First-principles data

Q: What does r2SCAN+U, with Eu²⁺ and U = 5 eV give for hexagonal EuPt4B in P6/mmm (U: 5, valence: 2)?
A: The position of the highest filled 4f level by r2SCAN+U is -0.8 eV and the position of the lowest empty 4f level by r2SCAN+U is 9.3 eV.

Q: What does r2SCAN+U, with Yb²⁺ and U = 5 eV give for tetragonal Ba3YbB8S16 in P422 (U: 5, valence: 2)?
A: The position of the highest filled 4f level by r2SCAN+U is 0.6 eV.